Calculated properties

Zr3Ti2Sn3 (P63/mcm); r2SCAN; Ti–Ti nearest-neighbor distance: 2.80 Å; minimum titanium–tin bond distance d_min: 2.90 Å; minimum zirconium–tin bond distance d_min: 2.91 Å
SrAg2Zn3 (P6/mmm); r2SCAN; minimum silver–zinc bond distance d_min: 2.73 Å; minimum strontium–silver bond distance d_min: 3.19 Å